{"compound": "hydroxylated wurtzite ZnO(0001) with a bridging OH density of 5.6 × 10¹⁴ cm⁻²", "system": "surface Zn atom (bonded to 3 O, and to Cl of the adsorbate; 1.4 Å below the adsorbate-free surface's top heavy atom; one of 2 alike) beside reacted HCl (split into Cl (on Zn) and H (on O)), coverage 0.92 × 10¹⁴ cm⁻²", "method": "r²SCAN ΔSCF on r²SCAN+rVV10 geometries", "remark": "its lab check passed, but had no case like this; the slab has an unscreened polarization field; the slab's own field lowers the top's lines by roughly 0.2 eV against the substrate's; its calibration, in a metal, may not carry over; other products may be lower", "Zn 2p3/2 binding energy (referenced to the vacuum level of the adsorbate-free surface, calibrated to one measured line) [eV]": 1024.58}